Formula; Symmetry; Case; Method; Result
L12 Ni3Ge; Pm-3m; -; LDA (VWN); density of states N(E) averaged over approximately EF ± 0.4 eV 0.694 states/eV per atom
tetragonal ordered Mg0.5Zn1.5LaAl2; P-4m2; V_{Zn}^{×} (4-fold site), 30-atom simulation cell, with respect to the elemental phases; PET-MAD-S 1.6 (machine-learned potential); defect formation energy 1.94 eV